Calculated properties

PbTiZrO₂ (space group #63) by HSE (remark: doubtful: the cell isn't fully relaxed) → magnetic moment 0.2 Bohr magnetons per atom
ordered In₀.₅Al₀.₅BSbP (space group #25) by r2SCAN+SOC → mean atomic volume 20 Å^3/atom
Ge₄C (space group #160) by GFN1-xTB (tight binding) → average DOS within approximately ±0.2 eV of the Fermi level 0.131 states/eV per atom
PdMn7 (space group Fm-3m), -1% biaxial strain in the (001) plane by GGA-PBEsol (remark: doubtful) → average DOS within approximately ±0.2 eV of the Fermi level 1.139 states/eV per atom, spin polarisation in the vicinity of the Fermi level 0.48 %, largest atomic spin magnetic moment 1.900 Bohr magnetons, E_strained − E_unstrained -34.73 meV per atom, mean biaxial stress (tension positive) -6.325 GPa